Simulation summary

| formula | symmetry | system | method | remark | result |
|---|---|---|---|---|---|
| Ba2LaRu6Sb6 | Fmmm | - | PET-OMAD-S (machine-learned potential) | - | formation energy -0.41 eV/atom |
| tetragonal Au₂BaSi (110) surface | I4₁/amd, tetragonal | thickness t = 5.6 Å | DFT-LDA | - | computed band gap 0.00 eV |
| monoclinic MoTa₃ (010) surface | P2₁/m, monoclinic | thickness t = 6.9 Å | HSE06 hybrid DFT | doubtful: it includes the strain energy of another functional's geometry | surface energy 2.84 J/m2 |
| tetragonal Ga₄Ge₃Sr₂Zn | P-4m2, tetragonal | neutral germanium-on-gallium antisite defect (Ge_Ga) (site 3 of 3), 30-atom supercell | GGA-PBEsol | - | density of states within about 0.4 eV of the Fermi level 0.293 states/eV per atom |
| tetragonal AgAsLi₂S₄ (100) surface | I-42m, tetragonal | thickness t = 13.9 Å | r2SCAN meta-GGA | - | ionization energy 6.05 eV |
| tetragonal GaIrZr₄ | I422, tetragonal | neutral boron interstitial (Bᵢ), 24 atoms per supercell, pure elements as reference | GGA-PBEsol | - | formation energy 0.42 eV |
| trigonal Au₃In₄Sn₂ | P3m1, trigonal | magnesium-for-tin substitution (Mg_Sn) (site 1 of 2), 1 out of 8 | r2SCAN meta-GGA | - | lattice constant a 4.701 Å; lattice constant c 11.29 Å; mean distance from the doped site to its 4 nearest neighbours 2.815 Å; change in volume per atom -0.958 % |
| orthorhombic Ba₂CaF₆ (010) surface | Immm, orthorhombic | thickness t = 8.9 Å | r2SCAN meta-GGA | - | ionization energy 6.70 eV |
| cubic AgBC₄N₄ | P-43m, cubic | scandium-for-silver substitution (Sc_Ag), 1 out of 4 | HSE06 hybrid DFT | - | lattice constant a 5.753 Å; mean distance from the doped site to its 4 nearest neighbours 2.158 Å; change in volume per atom -1.709 % |
| InGa2As2Sb | Cm | (010) surface, 4.2 Å film | GGA-PBEsol | - | electron affinity 3.73 eV |
| trigonal Cl₆Li₂Te | P-31m, trigonal | - | r2SCAN+D3(BJ)-ATM | - | formation energy -1.37 eV/atom |
| orthorhombic Al₆Co₂Ni₃Ru | Pmm2, orthorhombic | neutral ruthenium-on-cobalt antisite defect (Ru_Co) (next to 8 Al, 3 Co and 3 Ni), 24-atom supercell | HSE06 hybrid DFT | doubtful | net spin moment of the cell 1.895 μB; largest spin moment on one atom 1.289 μB |